DFT results

| crystal | case | functional | remark | result |
|---|---|---|---|---|
| the Al adatom on Al-terminated D022 Al3Ta(101) | ideal cut, lowest-energy termination | r2SCAN | not checked against measurements; this ideal face wouldn't be stable in equilibrium | Vineyard attempt frequency (along [010]) 17 THz; magnitude of the saddle's imaginary frequency (along [010]) 0.8 THz |
| surface Si vacancy on Si/Zr-terminated ZrSi(111) (CrB structure) | bulk-terminated, minimum-surface-energy termination | r2SCAN | not checked against measurements; uses lower magnetic states in which it wasn't relaxed | Vineyard attempt frequency (across [1-10]) 120 THz; magnitude of the saddle's imaginary frequency (across [1-10]) 3.1 THz |
| surface Si vacancy on Si-terminated TiSi2(021) (C49 structure) | ideal truncation of the bulk crystal | r2SCAN | not checked against measurements; another, rearranged cut of this plane is lower; this ideal face wouldn't be stable in equilibrium | Vineyard attempt frequency (along [100]) 77 THz; magnitude of the saddle's imaginary frequency (along [100]) 3.7 THz |
| Si adatom on LaSi2(101) (ThSi2 prototype, Si-terminated) | lowest-energy displacement pattern found for the top atoms in the termination's own unit cell | r2SCAN | not checked against measurements; a lower path may exist | Vineyard attempt frequency (along [010]) 11 THz; magnitude of the saddle's imaginary frequency (along [010]) 2.7 THz |
| the Cu vacancy on Al/Cu-terminated C2/m CuAl(001) | ideal cut, lowest-energy termination, cell with β = 125° | r2SCAN | not checked against measurements; a lower path may exist | Vineyard attempt frequency (across [0-10]) 71 THz; magnitude of the saddle's imaginary frequency (across [0-10]) 2.0 THz |
| Si adatom on the Y-terminated (010) surface of CrB-type YSi | bulk-terminated, minimum-surface-energy termination | r2SCAN | not checked against measurements; this ideal face wouldn't be stable in equilibrium | Vineyard attempt frequency (across [001]) 61 THz; magnitude of the saddle's imaginary frequency (across [001]) 4.6 THz |
| Al vacancy on Al-terminated D513 Ni2Al3(0001) | bulk-terminated, minimum-surface-energy termination | r2SCAN | not checked against measurements; this ideal face wouldn't be stable in equilibrium | Vineyard attempt frequency 200 THz; magnitude of the saddle's imaginary frequency 1.4 THz |
| Al adatom on Al-terminated L12 Al3Sc(110) | bulk-terminated, minimum-surface-energy termination | r2SCAN | not checked against measurements | Vineyard attempt frequency (along [001]) 34 THz; magnitude of the saddle's imaginary frequency (along [001]) 2.7 THz |
| Si vacancy on Si-terminated fluorite NiSi2(311) | bulk-terminated, minimum-surface-energy termination | r2SCAN | not checked against measurements; a lower form of the defect may exist; this ideal face wouldn't be stable in equilibrium | Vineyard attempt frequency (across [0-11]) 24 THz; magnitude of the saddle's imaginary frequency (across [0-11]) 4.1 THz |
| Lu adatom on the Al-terminated C15 Al2Lu(111) surface | bulk-terminated, minimum-surface-energy termination | r2SCAN | not checked against measurements; uses lower magnetic states in which it wasn't relaxed | Vineyard attempt frequency 6.4 THz; magnitude of the saddle's imaginary frequency 0.7 THz |
| surface Si vacancy on Pd/Si-terminated Pd2Si(11-21) (Fe2P structure) | lowest-energy displacement pattern found for the top atoms in the termination's own unit cell | r2SCAN | not checked against measurements; the vibrations may not be converged with the k-points; a lower path may exist; may depend on the cell's size; the crystal distorts easily, so it may depend on the cell; may be far off, as the crystal is nearly unstable; an unusually large prefactor, for which the harmonic approximation is untested | Vineyard attempt frequency (along [11-2]) 3800 THz |
| the Hf vacancy on Si-terminated C49 HfSi2(021) | ideal cut | r2SCAN | not checked against measurements; its lowest form is Si vacancy plus Hf vacancy plus Si adatom; a lower path may exist; a lower form of the defect may exist; another, rearranged cut of this plane is lower; this ideal face wouldn't be stable in equilibrium | Vineyard attempt frequency (along [100]) 290 THz; magnitude of the saddle's imaginary frequency (along [100]) 1.7 THz |